DFT results

GeSn5N8 (No. 82) by DFT-PBE => B0 89 GPa
In2GaN3 (No. 156) by MACE-MPA-0 (machine-learned potential) => B0 120 GPa
Ga5AlP3Sb3 (No. 146) by PET-OMat-S (machine-learned potential) => B0 56 GPa
Au4InSb (F-43m) by MACE-MPA-0 (machine-learned potential) => B0 84 GPa
Cd3In2SnO8 (No. 8) by SevenNet-l3i5+D3(BJ) (machine-learned potential) => B0 121 GPa
GaAlO3 (No. 221) by DFT-PBE => B0 164 GPa
FeCuSi2 (No. 31) by PET-OMat-S (machine-learned potential) (remark: doubtful: it relaxed to a cell whose proportions differ from the given one's by over 8%) => B0 145 GPa
Ni3Cu3Sn2 (No. 6) by PET-OMat-S (machine-learned potential) => B0 137 GPa
Hf2ZrVO8 (C2/m) by MACE-MPA-0 (machine-learned potential) => B0 241 GPa
ErHfC4 (No. 47) by PET-OMat-S (machine-learned potential) => B0 166 GPa
HfNb2TiC4 (No. 12) by MACE-MPA-0 (machine-learned potential) => B0 291 GPa
CdNiTe2 (Cm) by PET-OMat-S (machine-learned potential) => B0 45 GPa